Simulation summary

face-centered cubic Ag, +3% (111) biaxial strain
functional: LAK
average DOS within approximately ±0.2 eV of the Fermi level: 0.278 states/eV per atom
average Fermi velocity: 14.41 10⁵ m/s
direction-averaged ω_p: 8.827 eV
intraband plasma energy for polarisation parallel to the basal plane: 8.791 eV
intraband plasma frequency ω_p (E ∥ c): 8.898 eV
product of resistivity and electron mean free path, averaged over directions: 9.330 10⁻¹⁶ Ω m²
experiment: unstrained Ag (Fm-3m): plasma energy = 9 eV, plasma energy = 9.2 eV (Drude fit with constant interband permittivity)

La3CoSn (Pm-3m, No. 221), ε_biax = +1.6% in the (111) plane, all other strains zero
functional: SevenNet-l3i5 (machine-learned potential)
remark: without LO-TO splitting
ω_max(Γ): 145 cm⁻¹